{"compound": "FrMnAlF6", "space_group": "Imma, No. 74", "method": "HSE06", "theoretical E_g (direct) [eV]": 5.39, "theoretical band gap with SOC [eV]": 5.34}
{"compound": "La5N4F", "space_group": "Immm, No. 71", "method": "r²SCAN", "colour parameter L*": 41, "CIELAB a* (+ red, − green)": -7, "b* (CIELAB color)": -17, "C*": 18}